Q: What does HISS give for a (110)-oriented V3Ru surface (Fm-3m) (d_slab = 8.4 Å)?
A: The E_vac − EF is 4.91 eV.

Task: estimate the r2SCAN+rVV10 result for Ni substituting for Li (site 2 of 2) in Cs2Li3GaO4 (Ibam) (1 in 12).
Answer: ΔE_sub 3.50 eV

Q: What does vdW-DF give for a (110)-oriented Zr2N surface (I4_1/amd) (d_slab = 7.9 Å) (remark: doubtful: it includes the strain energy of another functional's geometry)?
A: The surface energy per unit area is 2.24 J/m2.

Q: What does r2SCAN+SOC give for the (101) surface of Ta2VMo3 (P4/mmm) (6.0 Å film) (remark: doubtful: it includes the strain energy of another functional's geometry)?
A: The surface energy per unit area is 3.31 J/m2.

Task: estimate the DFT (r2SCAN) result for ordered Al0.75Ga0.25P0.75Sb0.25 (Amm2).
Answer: shear sound speed (polycrystalline) 3.712 km s⁻¹ and Debye temperature from elastic constants 434.9 K

Task: estimate the DFT (r2SCAN) result for a (100)-oriented YGe surface (Pnma) (d_slab = 11.8 Å).
Answer: density of states within about 0.2 eV of the Fermi energy 0.625 states/eV per atom

Task: estimate the MACE-MPA-0 (machine-learned potential) result for neutral Pt_Te (site 3 of 4) in ordered PtS0.25Se0.75Te (Pm) (24-atom supercell, referenced to the pure elements) (remark: doubtful: it includes the strain energy of another functional's geometry).
Answer: formation enthalpy 1.58 eV

Q: What does DFT (r2SCAN) give for Rh2AgSn4 (R-3m)?
A: The mean atomic volume is 21.2 A^3/atom.

Q: What does DFT (r2SCAN) give for a (11-20)-oriented TlMnSbI6 surface (P312) (d_slab = 7.5 Å)?
A: The E_vac − E_VBM is 6.34 eV.

Q: What does hybrid DFT (HSE06) give for a (001)-oriented slab of CmAs (thickness ≈ 12 Å)?
A: The calculated band gap Eg is 0.00 eV.

Task: estimate the PET-MAD-S 1.6 (machine-learned potential) result for ordered Ta0.8Nb0.2W (Cmmm).
Answer: ΔEf -0.07 eV per atom

Q: What does DFT (LDA) give for Y2N (I4_1/amd)?
A: The density of states within about 0.4 eV of the Fermi energy is 0.884 states/eV per atom.